First-principles data

r2SCAN meta-GGA run on Al₅Pt₄Sr₂ (Fmmm, #69) finished: ΔHf = -0.94 eV/atom
r2SCAN meta-GGA run on Zn₂Ir₄FeGe (P4/mmm, #123) finished: 4s orbital population per Ge atom (occupied states) = 1.4, DOS-weighted average of E − EF over occupied Ge 4s states = -10.57 eV, 4p orbital population per Ge atom (occupied states) = 3.0, DOS-weighted average of E − EF over occupied Ge 4p states = -5.61 eV
r2SCAN meta-GGA run on Zr2MoRh (Fm-3m) (remark: metallic, and in good metals electrons carry most of the heat) finished: electron thermal conductivity ke at 300 K (WF law) = 52 W m-1 K-1, Pugh's ductility index (B/G) = 2.34, speed of longitudinal sound waves = 5.45 km s⁻¹, transverse sound velocity = 2.85 km s⁻¹, Debye velocity = 3.18 km s⁻¹, Debye temp. = 363 K, κ_min = 0.91 W m-1 K-1
r2SCAN meta-GGA run on Ga₅Au₂Mg₄ (P2/m, #10) finished: elastic stiffness C11 = 132 GPa, elastic stiffness C12 = 46.7 GPa, elastic stiffness C13 = 62.9 GPa, elastic stiffness C22 = 78.4 GPa, elastic stiffness C23 = 38.0 GPa, elastic stiffness C33 = 132 GPa
HSE06 hybrid DFT run on HgC₁₂N₆H₈Br₂ (P1̄, #2) finished: theoretical electronic band gap = 2.54 eV
r2SCAN meta-GGA run on Ti₃Zr₄ (P6₃/m, #176) finished: average atomic basin volume of zirconium from Bader analysis = 23.1 Å^3, average atomic basin volume of titanium from Bader analysis = 17.8 Å^3
HSE06 hybrid DFT run on Ce₂CaSrAs₄ (P2/m, #10) finished: theoretical minimum vertical gap between the valence and conduction bands = 1.08 eV, theoretical band gap with SOC = 0.99 eV
r2SCAN meta-GGA run on CaIrInSn (Amm2) finished: electronic density of states at the Fermi level N(EF) = 0.40 per eV per atom
HSE06 hybrid DFT run on TiNp₂Li₃S₆ (C2/m, #12) finished: theoretical minimum vertical gap between the valence and conduction bands = 1.28 eV
r2SCAN meta-GGA run on α-W₂GdKO₈ finished: shortest W–O bond length = 1.78 Å, shortest Gd–O bond length = 2.31 Å, shortest K–O bond length = 2.82 Å
r2SCAN+rVV10 run on AgBaP (P2₁3, #198) finished: shortest Ag–P bond length = 2.51 Å, shortest Ba–P bond length = 3.20 Å
r2SCAN meta-GGA run on Cu₂Y₂O₅ (C2/m, #12) finished: average on-site plus induced spin moment μs per Cu = 0.64 μB